With optB86b-vdW, we obtain for lead on the aluminum site (site 3 of 7) in Al7As2Sb5 in R3m, No. 160 (1 out of 21) (remark: doubtful) a net spin moment of the cell of 0.256 μB and a largest spin moment on one atom of 0.028 μB.
With r²SCAN, we obtain for germanium on the gallium site in Y3GaS6 in Cmc21, No. 36 (1 out of 4) a net spin moment of the cell of 1 μB and a largest spin moment on one atom of 0.184 μB.
With LDA, we obtain for a neutral cadmium vacancy (site 2 of 3) in CdS in R3m, No. 160 (supercell size: 24 atoms) (remark: doubtful: the moment doesn't fit the electron count, so bands are partly filled on this k-mesh) a net spin moment of the cell of 1.162 μB and a largest spin moment on one atom of 0.154 μB.
With PBEsol, we obtain for a neutral uranium vacancy in cubic double perovskite Ba2UZnO6 (supercell size: 40 atoms) (remark: doubtful: the moment doesn't fit the electron count, so bands are partly filled on this k-mesh) a net spin moment of the cell of 0.681 μB and a largest spin moment on one atom of 0.050 μB.
Calculations on neutral interstitial oxygen in RbFeO6I in P312, No. 149 (supercell size: 27 atoms) with r²SCAN yield a net spin moment of the cell of 8 μB and a largest spin moment on one atom of 1.804 μB.
With TM, we obtain for a neutral sodium vacancy in Na2IrF6 in P-31m, No. 162 (supercell size: 27 atoms) a net spin moment of the cell of 4.002 μB and a largest spin moment on one atom of 0.915 μB.
Calculations on iodine on the selenium site in ordered GeS1.5Se0.5 in Cm, No. 8 (1 out of 6) with PBEsol+D3(BJ) (remark: doubtful: the moment doesn't fit the electron count, so bands are partly filled on this k-mesh) yield a net spin moment of the cell of 0.790 μB and a largest spin moment on one atom of 0.169 μB.
With LDA, we obtain for Bi substituting for S (next to 1 S) in BaPd2S4 in P21/m (1 in 16) a net spin moment of the cell of 0.962 μB and a largest spin moment on one atom of 0.364 μB.
With r²SCAN+rVV10, we obtain for neutral interstitial tungsten in VNbW2O10 in P4mm, No. 99 (supercell size: 28 atoms) a net spin moment of the cell of 2 μB and a largest spin moment on one atom of 0.712 μB.
Calculations on C substituting for O (6-fold site) in KNbO3 in Amm2 (1 in 18) with AK13 yield a net spin moment of the cell of 1.998 μB.
With LDA, we obtain for arsenic on the selenium site in Li3TaSSe3 in R3m, No. 160 (1 out of 12) a net spin moment of the cell of 0.998 μB and a largest spin moment on one atom of 0.272 μB.
With AM05, we obtain for zinc on the cadmium site in Cd2MnSbO6 in C2/m, No. 12 (1 out of 8) (remark: not the ground state) a net spin moment of the cell of 16 μB and a largest spin moment on one atom of 3.614 μB.